Simulation summary

compound  system  theory  remark  ¹⁷O quadrupole coupling constant (C_Q) [MHz]
non-crystalline InGaZnO4  O atom (bonded to 1 In, 1 Ga and 1 Zn; 2.82 Å from the defect) at an O vacancy (charge 0; the missing O was bonded to 1 In, 1 Ga and 1 Zn; nearest metals In at 1.6 Å, Ga at 1.6 Å, Zn at 2.7 Å, Zn at 3.1 Å and Ga at 3.4 Å)  LAK on r²SCAN geometries  such values missed their lab check; a learned potential made the glass  4.52